DFT (PBEsol) run on Ga2NP (space group Pmn21), (100) surface, 5.2 Å film finished: EA = 4.11 eV
DFT (r2SCAN) run on AlSb (space group F-43m), (110) surface, 13.1 Å film finished: EA = 4.22 eV; vs measured: electron affinity 3.65 eV (single crystal, (110) face, photoelectric threshold minus gap)
HSE06@PBE run on Si₃N₄, (0001)-cut slab, about 7 Å thick, with Sb for the outermost N finished: EA = 3.35 eV
DFT (r2SCAN) run on CdSiBi₂(110) surface (space group I4̄2d), 11.5 Å film finished: EA = 4.14 eV